Simulation summary

formula; symmetry; system; theory; remark; result
hexagonal SrAlGe; No. 187; r²SCAN geometry; PBEsol + Boltzmann transport with a constant mean free path; "the same calculation in r2SCAN missed its lab check; the lattice has imaginary phonons at 295 K in one or more functionals; the mean Hall coefficient's sign depends on the scattering that is assumed"; "ordinary Hall effect (OHE) coefficient in a weak a-axis magnetic field at 295 K (negative for electrons) -1.14 ×10⁻¹⁰ m³/C; ordinary weak-field Hall coefficient at 295 K with the field along the c axis (negative for electron-like carriers) -1.20 ×10⁻¹⁰ m³/C; direction-averaged initial slope dρ_H/dB of the ordinary Hall resistivity at 295 K (negative if electron-like) -1.16 ×10⁻¹⁰ m³/C"
tetragonal LuB₄; No. 127; r²SCAN geometry; HSE06 + Boltzmann transport with a constant relaxation time; "the same calculation in r2SCAN missed its lab check on Hall coefficients for a constant mean free path; so anisotropic that a polycrystal's value can lie far from the mean"; "ordinary Hall effect (OHE) coefficient in a weak a-axis magnetic field at 295 K (negative for electrons) -4.67 ×10⁻¹⁰ m³/C; ordinary weak-field Hall coefficient at 295 K with the field along the c axis (negative for electron-like carriers) -13.7 ×10⁻¹⁰ m³/C; direction-averaged initial slope dρ_H/dB of the ordinary Hall resistivity at 295 K (negative if electron-like) -7.68 ×10⁻¹⁰ m³/C"
orthorhombic NbOsTe₄; No. 31; r²SCAN geometry, a < b < c setting; HSE06 + Boltzmann transport with a constant mean free path; "the same calculation in r2SCAN missed its lab check; without dispersion, so weakly bound layers or chains may lie too far apart; so anisotropic that a polycrystal's value can lie far from the mean"; "ordinary Hall effect (OHE) coefficient in a weak a-axis magnetic field at 295 K (negative for electrons) 46.9 ×10⁻¹⁰ m³/C; weak-field ordinary Hall coefficient at 295 K with the magnetic field along the b axis 17.8 ×10⁻¹⁰ m³/C; ordinary weak-field Hall coefficient at 295 K with the field along the c axis (negative for electron-like carriers) 16.9 ×10⁻¹⁰ m³/C; direction-averaged initial slope dρ_H/dB of the ordinary Hall resistivity at 295 K (negative if electron-like) 27.2 ×10⁻¹⁰ m³/C"
hexagonal TiReSi; No. 189; r²SCAN geometry; r2SCAN + Boltzmann transport with a constant relaxation time; "this method missed its lab check on Hall coefficients for a constant mean free path; so anisotropic that a polycrystal's value can lie far from the mean"; "ordinary Hall effect (OHE) coefficient in a weak a-axis magnetic field at 295 K (negative for electrons) 8.96 ×10⁻¹⁰ m³/C; ordinary weak-field Hall coefficient at 295 K with the field along the c axis (negative for electron-like carriers) 18.3 ×10⁻¹⁰ m³/C; direction-averaged initial slope dρ_H/dB of the ordinary Hall resistivity at 295 K (negative if electron-like) 12.1 ×10⁻¹⁰ m³/C"
tetragonal Ta₅Sb₄; No. 87; r²SCAN geometry; LAK + Boltzmann transport with a constant relaxation time; "the same calculation in r2SCAN missed its lab check on Hall coefficients for a constant mean free path; a component's sign depends on the scattering that is assumed"; "ordinary Hall effect (OHE) coefficient in a weak a-axis magnetic field at 295 K (negative for electrons) -0.794 ×10⁻¹⁰ m³/C; ordinary weak-field Hall coefficient at 295 K with the field along the c axis (negative for electron-like carriers) -16.3 ×10⁻¹⁰ m³/C; direction-averaged initial slope dρ_H/dB of the ordinary Hall resistivity at 295 K (negative if electron-like) -5.96 ×10⁻¹⁰ m³/C"
Ba3Al2Sn2; Immm; r2SCAN structure, axes a < b < c; PBEsol + Boltzmann transport with a constant relaxation time; "the same calculation in r2SCAN missed its lab check on Hall coefficients for a constant mean free path; the mean Hall coefficient's sign depends on the scattering that is assumed; so anisotropic that a polycrystal's value can lie far from the mean"; "ordinary Hall effect (OHE) coefficient in a weak a-axis magnetic field at 295 K (negative for electrons) 20.9 ×10⁻¹⁰ m³/C; weak-field ordinary Hall coefficient at 295 K with the magnetic field along the b axis -7.29 ×10⁻¹⁰ m³/C; ordinary weak-field Hall coefficient at 295 K with the field along the c axis (negative for electron-like carriers) 3.24 ×10⁻¹⁰ m³/C; direction-averaged initial slope dρ_H/dB of the ordinary Hall resistivity at 295 K (negative if electron-like) 5.62 ×10⁻¹⁰ m³/C"
orthorhombic Sr₃In₄Pb; No. 63; r²SCAN geometry, a < b < c setting; r2SCAN + Boltzmann transport with a constant relaxation time; "this method missed its lab check on Hall coefficients for a constant mean free path; the mean Hall coefficient's sign depends on the scattering that is assumed; so anisotropic that a polycrystal's value can lie far from the mean"; "ordinary Hall effect (OHE) coefficient in a weak a-axis magnetic field at 295 K (negative for electrons) -22.4 ×10⁻¹⁰ m³/C; weak-field ordinary Hall coefficient at 295 K with the magnetic field along the b axis 30.2 ×10⁻¹⁰ m³/C; ordinary weak-field Hall coefficient at 295 K with the field along the c axis (negative for electron-like carriers) 69.4 ×10⁻¹⁰ m³/C; direction-averaged initial slope dρ_H/dB of the ordinary Hall resistivity at 295 K (negative if electron-like) 25.7 ×10⁻¹⁰ m³/C"
hexagonal ZrPtAl; No. 189; r²SCAN geometry; r2SCAN + Boltzmann transport with a constant relaxation time; "this method missed its lab check on Hall coefficients for a constant mean free path; so anisotropic that a polycrystal's value can lie far from the mean"; "ordinary Hall effect (OHE) coefficient in a weak a-axis magnetic field at 295 K (negative for electrons) 5.46 ×10⁻¹⁰ m³/C; ordinary weak-field Hall coefficient at 295 K with the field along the c axis (negative for electron-like carriers) 14.6 ×10⁻¹⁰ m³/C; direction-averaged initial slope dρ_H/dB of the ordinary Hall resistivity at 295 K (negative if electron-like) 8.51 ×10⁻¹⁰ m³/C"
rhombohedral Nb₆Zn₇; No. 166; r²SCAN geometry; r2SCAN + spin-orbit coupling + Boltzmann transport with a constant relaxation time; the same calculation in r2SCAN missed its lab check on Hall coefficients for a constant mean free path; "ordinary Hall effect (OHE) coefficient in a weak a-axis magnetic field at 295 K (negative for electrons) 5.67 ×10⁻¹⁰ m³/C; ordinary weak-field Hall coefficient at 295 K with the field along the c axis (negative for electron-like carriers) -30.9 ×10⁻¹⁰ m³/C; direction-averaged initial slope dρ_H/dB of the ordinary Hall resistivity at 295 K (negative if electron-like) -6.52 ×10⁻¹⁰ m³/C"
Heusler LiAg2In; Fm-3m; r2SCAN structure; r2SCAN + Boltzmann transport with a constant mean free path; this method missed its lab check; ordinary RH (295 K, B → 0) 0.642 ×10⁻¹⁰ m³/C
orthorhombic NbIr; No. 51; r2SCAN-relaxed structure, b < c < a; r2SCAN + spin-orbit coupling + Boltzmann transport with a constant mean free path; the same calculation in r2SCAN missed its lab check; "ordinary Hall effect (OHE) coefficient in a weak a-axis magnetic field at 295 K (negative for electrons) 0.137 ×10⁻¹⁰ m³/C; weak-field ordinary Hall coefficient at 295 K with the magnetic field along the b axis 1.21 ×10⁻¹⁰ m³/C; ordinary weak-field Hall coefficient at 295 K with the field along the c axis (negative for electron-like carriers) 1.05 ×10⁻¹⁰ m³/C; direction-averaged initial slope dρ_H/dB of the ordinary Hall resistivity at 295 K (negative if electron-like) 0.798 ×10⁻¹⁰ m³/C"
cubic BaHg; No. 221; -; RPBE + Boltzmann transport with electron-phonon scattering; the same calculation in r2SCAN missed its lab check on Hall coefficients for a constant mean free path; "ordinary RH (295 K, B → 0) 1.42 ×10⁻¹⁰ m³/C; 295 K carrier Hall mobility (phonon scattering only) 5.5 cm² V⁻¹ s⁻¹"
tetragonal BaCu₂Sb₂; No. 129; r²SCAN geometry; HSE06 + Boltzmann transport with a constant mean free path; "the same calculation in r2SCAN missed its lab check; so anisotropic that a polycrystal's value can lie far from the mean"; "ordinary Hall effect (OHE) coefficient in a weak a-axis magnetic field at 295 K (negative for electrons) 7.38 ×10⁻¹⁰ m³/C; ordinary weak-field Hall coefficient at 295 K with the field along the c axis (negative for electron-like carriers) 2.31 ×10⁻¹⁰ m³/C; direction-averaged initial slope dρ_H/dB of the ordinary Hall resistivity at 295 K (negative if electron-like) 5.69 ×10⁻¹⁰ m³/C"
hexagonal HfIr₃B₄; No. 176; r²SCAN geometry; r2SCAN + spin-orbit coupling + Boltzmann transport with a constant relaxation time; "the same calculation in r2SCAN missed its lab check on Hall coefficients for a constant mean free path; so anisotropic that a polycrystal's value can lie far from the mean"; "ordinary Hall effect (OHE) coefficient in a weak a-axis magnetic field at 295 K (negative for electrons) -6.02 ×10⁻¹⁰ m³/C; ordinary weak-field Hall coefficient at 295 K with the field along the c axis (negative for electron-like carriers) 1.06 ×10⁻¹⁰ m³/C; direction-averaged initial slope dρ_H/dB of the ordinary Hall resistivity at 295 K (negative if electron-like) -3.66 ×10⁻¹⁰ m³/C"
Nb2CP; P63/mmc; r2SCAN structure; r2SCAN + Boltzmann transport with a constant relaxation time; this method missed its lab check on Hall coefficients for a constant mean free path; "ordinary Hall effect (OHE) coefficient in a weak a-axis magnetic field at 295 K (negative for electrons) -3.03 ×10⁻¹⁰ m³/C; ordinary weak-field Hall coefficient at 295 K with the field along the c axis (negative for electron-like carriers) -1.64 ×10⁻¹⁰ m³/C; direction-averaged initial slope dρ_H/dB of the ordinary Hall resistivity at 295 K (negative if electron-like) -2.57 ×10⁻¹⁰ m³/C"
orthorhombic La₃Pd₄Zn₄; No. 71; r²SCAN geometry, a < b < c setting; r2SCAN + spin-orbit coupling + Boltzmann transport with a constant relaxation time; the same calculation in r2SCAN missed its lab check on Hall coefficients for a constant mean free path; "ordinary Hall effect (OHE) coefficient in a weak a-axis magnetic field at 295 K (negative for electrons) -3.38 ×10⁻¹⁰ m³/C; weak-field ordinary Hall coefficient at 295 K with the magnetic field along the b axis 0.176 ×10⁻¹⁰ m³/C; ordinary weak-field Hall coefficient at 295 K with the field along the c axis (negative for electron-like carriers) -0.789 ×10⁻¹⁰ m³/C; direction-averaged initial slope dρ_H/dB of the ordinary Hall resistivity at 295 K (negative if electron-like) -1.33 ×10⁻¹⁰ m³/C"
cubic AgCdSb; No. 216; r²SCAN geometry; r2SCAN + spin-orbit coupling + Boltzmann transport with a constant relaxation time; "the same calculation in r2SCAN missed its lab check on Hall coefficients for a constant mean free path; without dispersion, so weakly bound layers or chains may lie too far apart; the mean Hall coefficient's sign depends on the scattering that is assumed"; ordinary RH (295 K, B → 0) -4.93 ×10⁻¹⁰ m³/C
hexagonal LaGa₂; No. 191; r²SCAN geometry; HSE06 + Boltzmann transport with a constant relaxation time; "the same calculation in r2SCAN missed its lab check on Hall coefficients for a constant mean free path; the lattice has imaginary phonons at 295 K in one or more functionals; a component's sign depends on the scattering that is assumed"; "ordinary Hall effect (OHE) coefficient in a weak a-axis magnetic field at 295 K (negative for electrons) 2.73 ×10⁻¹⁰ m³/C; ordinary weak-field Hall coefficient at 295 K with the field along the c axis (negative for electron-like carriers) 2.86 ×10⁻¹⁰ m³/C; direction-averaged initial slope dρ_H/dB of the ordinary Hall resistivity at 295 K (negative if electron-like) 2.77 ×10⁻¹⁰ m³/C"
full-Heusler LiPd₂Ge; -; r²SCAN geometry; HSE06 + Boltzmann transport with a constant relaxation time; "the same calculation in r2SCAN missed its lab check on Hall coefficients for a constant mean free path; the lattice has imaginary phonons at 295 K in one or more functionals"; ordinary RH (295 K, B → 0) 0.309 ×10⁻¹⁰ m³/C
CsCl-type LaTl; No. 221; r²SCAN geometry; HSE06 + Boltzmann transport with a constant relaxation time; "the same calculation in r2SCAN missed its lab check on Hall coefficients for a constant mean free path; the mean Hall coefficient's sign depends on the scattering that is assumed"; ordinary RH (295 K, B → 0) -11.0 ×10⁻¹⁰ m³/C
cubic Pt₃O₄; No. 223; r²SCAN geometry; r2SCAN + Boltzmann transport with a constant relaxation time; this method missed its lab check on Hall coefficients for a constant mean free path; ordinary RH (295 K, B → 0) 2.20 ×10⁻¹⁰ m³/C
orthorhombic ScPtSi; No. 62; r2SCAN-relaxed structure, b < a < c; PBEsol + Boltzmann transport with a constant mean free path; "the same calculation in r2SCAN missed its lab check; so anisotropic that a polycrystal's value can lie far from the mean"; "ordinary Hall effect (OHE) coefficient in a weak a-axis magnetic field at 295 K (negative for electrons) 3.80 ×10⁻¹⁰ m³/C; weak-field ordinary Hall coefficient at 295 K with the magnetic field along the b axis 1.67 ×10⁻¹⁰ m³/C; ordinary weak-field Hall coefficient at 295 K with the field along the c axis (negative for electron-like carriers) 2.61 ×10⁻¹⁰ m³/C; direction-averaged initial slope dρ_H/dB of the ordinary Hall resistivity at 295 K (negative if electron-like) 2.69 ×10⁻¹⁰ m³/C"
Li2BaMg2Si2; R-3m; r2SCAN structure; PBEsol + Boltzmann transport with a constant mean free path; "the same calculation in r2SCAN missed its lab check; it has a gap, or nearly one, in some functional, so may be no metal"; "ordinary Hall effect (OHE) coefficient in a weak a-axis magnetic field at 295 K (negative for electrons) -30.5 ×10⁻¹⁰ m³/C; ordinary weak-field Hall coefficient at 295 K with the field along the c axis (negative for electron-like carriers) 20.9 ×10⁻¹⁰ m³/C; direction-averaged initial slope dρ_H/dB of the ordinary Hall resistivity at 295 K (negative if electron-like) -13.4 ×10⁻¹⁰ m³/C"
CrB-type NbB; -; at the r2SCAN equilibrium geometry, lattice constants ordered c < a < b; HSE06 + Boltzmann transport with a constant mean free path; the same calculation in r2SCAN missed its lab check; "ordinary Hall effect (OHE) coefficient in a weak a-axis magnetic field at 295 K (negative for electrons) -5.57 ×10⁻¹⁰ m³/C; weak-field ordinary Hall coefficient at 295 K with the magnetic field along the b axis -4.09 ×10⁻¹⁰ m³/C; ordinary weak-field Hall coefficient at 295 K with the field along the c axis (negative for electron-like carriers) -8.57 ×10⁻¹⁰ m³/C; direction-averaged initial slope dρ_H/dB of the ordinary Hall resistivity at 295 K (negative if electron-like) -6.07 ×10⁻¹⁰ m³/C"
Ti3Pt5; Ibam; r2SCAN structure, axes a < c < b; PBEsol + Boltzmann transport with a constant mean free path; the same calculation in r2SCAN missed its lab check; "ordinary Hall effect (OHE) coefficient in a weak a-axis magnetic field at 295 K (negative for electrons) 0.697 ×10⁻¹⁰ m³/C; weak-field ordinary Hall coefficient at 295 K with the magnetic field along the b axis 1.82 ×10⁻¹⁰ m³/C; ordinary weak-field Hall coefficient at 295 K with the field along the c axis (negative for electron-like carriers) 2.69 ×10⁻¹⁰ m³/C; direction-averaged initial slope dρ_H/dB of the ordinary Hall resistivity at 295 K (negative if electron-like) 1.74 ×10⁻¹⁰ m³/C"
tetragonal SrRu₂P₂; No. 139; r²SCAN geometry; r2SCAN + spin-orbit coupling + Boltzmann transport with a constant mean free path; the same calculation in r2SCAN missed its lab check; "ordinary Hall effect (OHE) coefficient in a weak a-axis magnetic field at 295 K (negative for electrons) 4.34 ×10⁻¹⁰ m³/C; ordinary weak-field Hall coefficient at 295 K with the field along the c axis (negative for electron-like carriers) -3.33 ×10⁻¹⁰ m³/C; direction-averaged initial slope dρ_H/dB of the ordinary Hall resistivity at 295 K (negative if electron-like) 1.78 ×10⁻¹⁰ m³/C"
C40 TaGe₂; -; r²SCAN geometry; HSE06 + Boltzmann transport with a constant relaxation time; the same calculation in r2SCAN missed its lab check on Hall coefficients for a constant mean free path; "ordinary Hall effect (OHE) coefficient in a weak a-axis magnetic field at 295 K (negative for electrons) 0.557 ×10⁻¹⁰ m³/C; ordinary weak-field Hall coefficient at 295 K with the field along the c axis (negative for electron-like carriers) 1.05 ×10⁻¹⁰ m³/C; direction-averaged initial slope dρ_H/dB of the ordinary Hall resistivity at 295 K (negative if electron-like) 0.721 ×10⁻¹⁰ m³/C"
ScAg2In; Fm-3m; -; RPBE + Boltzmann transport with electron-phonon scattering; the same calculation in r2SCAN missed its lab check on Hall coefficients for a constant mean free path; "ordinary RH (295 K, B → 0) 0.718 ×10⁻¹⁰ m³/C; 295 K carrier Hall mobility (phonon scattering only) 3.3 cm² V⁻¹ s⁻¹"
hexagonal Ni₂SbTe₂; No. 194; r²SCAN geometry; HSE06 + Boltzmann transport with a constant relaxation time; "the same calculation in r2SCAN missed its lab check on Hall coefficients for a constant mean free path; without dispersion, so weakly bound layers or chains may lie too far apart; a component's sign depends on the scattering that is assumed; so anisotropic that a polycrystal's value can lie far from the mean"; "ordinary Hall effect (OHE) coefficient in a weak a-axis magnetic field at 295 K (negative for electrons) 6.06 ×10⁻¹⁰ m³/C; ordinary weak-field Hall coefficient at 295 K with the field along the c axis (negative for electron-like carriers) 7.26 ×10⁻¹⁰ m³/C; direction-averaged initial slope dρ_H/dB of the ordinary Hall resistivity at 295 K (negative if electron-like) 6.46 ×10⁻¹⁰ m³/C"
tetragonal YNi₂B₂C; No. 139; r²SCAN geometry; PBEsol + Boltzmann transport with a constant mean free path; the same calculation in r2SCAN missed its lab check; "ordinary Hall effect (OHE) coefficient in a weak a-axis magnetic field at 295 K (negative for electrons) -2.60 ×10⁻¹⁰ m³/C; ordinary weak-field Hall coefficient at 295 K with the field along the c axis (negative for electron-like carriers) -2.77 ×10⁻¹⁰ m³/C; direction-averaged initial slope dρ_H/dB of the ordinary Hall resistivity at 295 K (negative if electron-like) -2.65 ×10⁻¹⁰ m³/C"
C15 NaPt₂; No. 227; r²SCAN geometry; LAK + Boltzmann transport with a constant mean free path; the same calculation in r2SCAN missed its lab check; ordinary RH (295 K, B → 0) 1.80 ×10⁻¹⁰ m³/C
LaNi4B; P6/mmm; r2SCAN structure; PBEsol + Boltzmann transport with a constant relaxation time; "the same calculation in r2SCAN missed its lab check on Hall coefficients for a constant mean free path; so anisotropic that a polycrystal's value can lie far from the mean"; "ordinary Hall effect (OHE) coefficient in a weak a-axis magnetic field at 295 K (negative for electrons) 2.30 ×10⁻¹⁰ m³/C; ordinary weak-field Hall coefficient at 295 K with the field along the c axis (negative for electron-like carriers) 8.37 ×10⁻¹⁰ m³/C; direction-averaged initial slope dρ_H/dB of the ordinary Hall resistivity at 295 K (negative if electron-like) 4.32 ×10⁻¹⁰ m³/C"